Computed values

According to r2SCAN+rVV10 on rescaled rev-vdW-DF2 geometries, substitutional Cu at the Ni site 3.3 Å below the Ni/Si-terminated NiSi(010) surface (axes b < a < c) (remark: the same calculation in rev-vdW-DF2 missed its lab check on pure metals) has a substitution energy (Cu taken from solid Cu, Ni returned to ferromagnetic solid Ni) of 1.28 eV and a segregation energy (from the like site 5.0 Å deep, negative if this site is favored) of -0.03 eV.
At the r2SCAN on HSE06 geometries level, an oxygen divacancy in cubic yttrium(III) oxide (Ia-3, cubic) (charge -1, spin 1/2, about C2 symmetry, nucleus: Y with 4 O at 2.31 to 2.34 Å, with the most spin) (remark: hardly checked against measurements for such a metal; the orbital term is left out, and may be large; the isotropic part lacks core polarization) shows an isotropic ⁸⁹Y hyperfine coupling a of -31.6 MHz and an axial ⁸⁹Y hyperfine coupling b (A∥ = a + 2b) of -3.95 MHz.
At the PBEsol ΔSCF on r2SCAN+rVV10 geometries level, an I atom (bonded to Hf, and to 3 Ru of the surface; one of 2 alike) of intact adsorbed HfI4 on (2×2)-O_hcp/Ru(0001) at θ_O = 0.25 (coverage 0.99 per nm²) (remark: not checked against measurements; partly dissociated, with a bond stretched by over 18%; a bond of the surface opens) shows a core-level I 3d5/2 binding-energy shift (relative to I bonded to Hf in gaseous HfI4, after adding the adsorbate-free surface's work function) of -0.93 eV.
At the rev-vdW-DF2//r2SCAN+rVV10 level, RuO4 adsorbed on a full inhibitor layer of 1,3-dimethylimidazol-2-ylidene (bound by IMe + H* → C5H9N2*; 0.7 per nm²) on a-SiO2 with an OH site density of 4.1 sites/nm² (1.45 nm² cell) (remark: not checked against measurements; one patch of a glass that a learned potential made; the slab has a lower form) shows a molecular adsorption energy (negative if bound) of -0.52 eV.
At the harmonic transition-state theory on RPBE//rev-vdW-DF2 level, SiF2* → SiF* + F* on Mo(111) shows a log10 of the forward rate constant in s⁻¹ (200 °C) of 11.2, a log10 of the forward rate constant in s⁻¹ (300 °C) of 11.5, a log10 of the forward rate constant in s⁻¹ (400 °C) of 11.7, a log10 of the backward rate constant in s⁻¹ (300 °C, per site at unit coverages) of 5.5 and a log10 of the reaction probability per collision from the gas (300 °C) of 0.0.
According to DFT (PBEsol), an ordered alloy with Ga substituting for 1 of 6 Al atoms in aluminium nitride (P63mc, hexagonal) (wurtzite structure, neutral Al5GaN6 cell of symmetry P31m, in shear on (10-10) along [-12-10], other stresses relaxed) has a true shear stress (at 1.4% shear strain) of 1.66 GPa, a true shear stress (at 3.5% shear strain) of 4.12 GPa, a true shear stress (at 7% shear strain) of 7.99 GPa, a true shear stress (at 10.5% shear strain) of 11.4 GPa, a true shear stress (at 14% shear strain) of 14.2 GPa and a true shear stress (at 17.5% shear strain) of 16.2 GPa.
At the harmonic transition-state theory on optB88-vdW//rev-vdW-DF2 level, the reaction Al(C2H5)(CH3)* → Al(C2H5)* + CH3* on Al-terminated Al3Ta(110) (remark: the same calculation in rev-vdW-DF2 missed its lab check on barriers; the saddle has no imaginary mode on a rigid slab) shows a log10 of the forward rate constant in s⁻¹ (200 °C) of 8.0, a log10 of the forward rate constant in s⁻¹ (300 °C) of 8.7, a log10 of the forward rate constant in s⁻¹ (400 °C) of 9.2 and a log10 of the backward rate constant in s⁻¹ (300 °C, per site at unit coverages) of 10.6.
At the scalar-relativistic MP2 level, a pair of neutral Ti atoms in vacuum (lowest electronic state found, classical scattering by the repulsive part of the potential, by centre-of-mass energy) (remark: not checked against measurements; less sure, as one determinant describes the pair poorly; far from CCSD(T), as second order isn't enough) shows a momentum-transfer cross section (at 100 eV) of 3.04 Å², a momentum-transfer cross section (at 300 eV) of 1.83 Å², a momentum-transfer cross section (at 1000 eV) of 0.972 Å² and a momentum-transfer cross section (at 3000 eV) of 0.460 Å².
At the DD-PBE0 on HSE06 geometries level, a Ru substitutional on In in bixbyite indium sesquioxide (Ia-3, cubic) (charge +2, spin 3/2, on the In site with 6 O at a mean 2.18 Å, about S6 symmetry, nucleus: Ru with 6 O at 1.96 to 1.97 Å, part of the defect and with the most spin) shows a net spin on the atom (in its Voronoi cell) of 2.184 electrons.
At the HISS level, a V_As centre in the near-interface region of Al2O3 on cation-terminated In0.5Ga0.5As(001) (4.8 Å into the In0.5Ga0.5As from interface 2, the lower cation-terminated (001) face of In0.5Ga0.5As against Al2O3, at a site bonded to 2 Ga + 2 In) (remark: one site in one model; the same calculation in HSE06 missed its lab check) shows an effective correlation energy U (charge +2) of -0.62 eV.
At the CCSD(T)//ωB97X-D3(BJ) level, the gas-phase dissociation AlMe(CF3) → AlMe + CF3 (remark: not checked against measurements) shows a bond dissociation energy at 0 K of 1.83 eV.
According to RPBE on r2SCAN geometries, shear displacement of 1/2[1-10] across the (111) slip plane in niobium(IV) carbide (Fm-3m, cubic) (remark: not checked against measurements) has a unstable stacking fault energy (also relaxed sideways) of 1477 mJ/m².